Computed values

[DFT-PBEsol] C_i at the Σ3(111)[1-10] STGB in bcc Mo, one C atom per 0.17 nm² of boundary, pulled along its normal at 0 K with the lateral lattice held, 30-site bicrystal 4.5 Å across at its narrowest with boundaries 14 Å apart, strain counted from the clean bicrystal's length, tension positive (remark: a rearranged structure's, as it has already given way in part): normal stress at 21% elongation = 36.8 GPa, normal stress at 24% elongation = 39.4 GPa, normal stress at 27% elongation = 41.1 GPa
[DFT-PBEsol] Σ5 (210)[001] symmetric tilt grain boundary in fcc Cu, pulled along its normal at 0 K with the lateral lattice held, 30-site bicrystal 3.6 Å across at its narrowest with boundaries 12 Å apart, 450 eV cutoff, strain counted from the clean bicrystal's length, tension positive: normal stress at 0% elongation = 0.2 GPa, normal stress at 3% elongation = 5.4 GPa, normal stress at 6% elongation = 9.8 GPa, normal stress at 9% elongation = 13.3 GPa, normal stress at 12% elongation = 16.2 GPa, normal stress at 15% elongation = 18.5 GPa